Simulation summary

Q: What does r²SCAN+U shifted to the HSE06 gap give for Ac3MnGa2O9 (C2/m)?
A: The n(589 nm) at 21° from c is 2.12, the n (E ∥ b, λ = 589 nm) is 2.18 and the index of refraction at 22° to the a-axis for a wavelength of 589 nm is 2.25.